Calculated properties

crystal  symmetry  system  theory  remark  result
Pd$_{5}$AlGe  P4/mmm  on the lattice of Pd5SnGe  HSE  -  calculated E$_{gap}$ 0.00 eV
CdGeIn4O8  R3m  -  LDA  doubtful: the gap is so narrow that the bands may be inverted  direction-averaged hole mass m$_{h}$ (harmonic mean) 1.485 m_0
SrAlInSnO$_{6}$  R3  -2% biaxial strain in the (11-20) plane  r2SCAN+D3(BJ)  -  ε$_{∞}$ (isotropic average) 3.226; isotropically averaged refractive index n(λ → ∞) 1.796
CuAlF5  Immm  -  HSE  -  maximum local spin moment 0.860 Bohr magnetons
Pd$_{4}$Ni  I4/mmm  -1% uniaxial strain along [110]  MEAM (force field)  -  E$_{strain}$ 0.412 meV atom⁻¹; σ (uniaxial, tension positive) -0.922 GPa
BaSI  Immm  -  evGW0@PBEsol  -  calculated E$_{gap}$ 4.21 eV
L1₂-ordered Pt$_{3}$Ag  -  +0.8% uniaxial strain along [001]  EAM (force field)  without LO-TO splitting  highest Γ-point phonon frequency 188 cm^-1
W$_{3}$Mo  Cmmm  on the lattice of W3Cr  HSE  without LO-TO splitting  highest Γ-point phonon frequency 289 cm^-1
Sc$_{2}$TeS  P6$_{3}$/mmc  -3.6% biaxial strain in the (0001) plane, other dimensions held  GGA-PBEsol  -  bulk resistivity at room temperature 17.4 μΩ cm
SrPbCu$_{2}$Sb$_{2}$  P$\bar{3}$m1  -  MN12-SX  -  density of electronic states g(E) within roughly 0.2 eV on either side of the Fermi level 0.074 states/eV per atom
Rb$_{2}$Zn$_{2}$H$_{4}$ClF  I4/mmm  -  PET-MAD-S 1.6 (machine-learned potential)  -  Hill shear modulus 23.24 GPa; E$_{Hill}$ 59.75 GPa; elastic constant C$_{11}$ 136.9 GPa; elastic constant C$_{12}$ -1.90 GPa; elastic constant C$_{13}$ 23.75 GPa; elastic constant C$_{33}$ 65.13 GPa
In$_{3}$AuP$_{4}$  I$\bar{4}$2m  -  r²SCAN  -  ΔE$_{f}$ -0.12 eV atom⁻¹
TiPtS$_{2}$Se$_{2}$  P3m1  -3% uniaxial strain along [1-100]  optB88-vdW  without LO-TO splitting  highest Γ-point phonon frequency 336 cm^-1
BaC₄CaN₄S₄  C2  -  GGA-PBEsol  -  low-frequency dielectric constant 8.3
HfZn3  Pm-3m  -  r²SCAN  -  density of electronic states g(E) within roughly 0.2 eV on either side of the Fermi level 0.572 states/eV per atom; mean Fermi speed 5.204 10⁵ m/s; directionally averaged bare plasma frequency 5.489 eV; ⟨ρλ⟩ (orientational average) 9.807 10⁻¹⁶ Ω m²
Ba$_{2}$SeH$_{2}$  I4/mmm  +0.5% biaxial strain in the (100) plane  HSE  -  calculated E$_{gap}$ 2.92 eV
Y$_{2}$CoGe  Amm2  -  r²SCAN  without LO-TO splitting  highest Γ-point phonon frequency 221 cm^-1
Ag$_{2}$Al$_{2}$SeS$_{3}$  C2  -  GGA-PBEsol  -  volume per atom 21.5 A^3/atom
Ba$_{3}$Sc$_{2}$ZrO$_{9}$  P$\bar{3}$m1  -  AM05  -  density of electronic states g(E) within roughly 0.4 eV on either side of the Fermi level 0.816 states/eV per atom
Ti$_{3}$PtSe$_{8}$  P$\bar{3}$m1  -  r2SCAN+D3(BJ)  -  volume per atom 21.9 A^3/atom
CsBeP  P$\bar{6}$m2  -  r²SCAN  -  volume per atom 24.4 A^3/atom
HfAu  P4/mmm  -  GGA-PBEsol  -  volume per atom 18.7 A^3/atom
YSeCl  F$\bar{4}$3m  on the lattice of LaSeCl  AM05  -  optical transition energy (median) 4.853 eV
CsRb$_{2}$Au$_{3}$As$_{2}$  R$\bar{3}$m  -  PBEsol+D3  doubtful: it includes the strain energy of another functional's geometry  ΔE$_{f}$ -0.39 eV atom⁻¹